DFT results

- BaCuGe3 (space group I4mm, no. 107), (100) surface plane, 9.0 Å thick: r2SCAN (remark: doubtful) electronic DOS in a window of about ±0.2 eV centered on the Fermi energy 0.310 states/eV per atom
- Mg4IrPtAl2 (space group P-6m2, no. 187), (11-20) surface plane, 10.8 Å thick: r2SCAN+SOC electronic DOS in a window of about ±0.2 eV centered on the Fermi energy 0.493 states/eV per atom